Simulation summary

compound, system, theory, remark, final-state relaxation term in BE(Zn 2p3/2) − BE(substrate Zn 2p3/2) [eV]
"hydroxylated wurtzite ZnO(0001), with 5.6 bridging OH per nm²", "surface Zn atom (bonded to 4 O, and to O of the adsorbate; 1.2 Å below the adsorbate-free surface's top heavy atom) beside reacted H2O2 (split into HO2 (on Zn) and H (on O)), coverage 0.92 per nm²", r2SCAN ΔSCF on r2SCAN+rVV10 geometries, the slab has an unscreened polarization field; other products may be lower, 0.34